Calculated properties

Formula & Case & Theory & Remark & Bader charge of the reacting N atom at the transition state [e] & Bader charge of the reacting H atom at the transition state [e] & Bader charge of the reacting Mo atom at the transition state [e] & Bader charge of the reacting Cl atom at the transition state [e] \\
\hline
amorphous Si$_{3}$N$_{4}$ surface with 4.3 NH$_{2}$ nm⁻² and 4.3 NH nm⁻² & reaction N-H* + MoO2Cl2 → N-MoO2Cl* + HCl at a full inhibitor layer of 1,2,4-triazole (bound by triazole + NH2* → C2H2N3* + NH3; 3.4 per nm²), less one molecule per cell,, slab cell with a surface area of 1.16 nm² & r2SCAN+rVV10 & one patch of a glass that a learned potential made; the slab has a lower form & -1.67 & 0.42 & 2.50 & -0.56 \\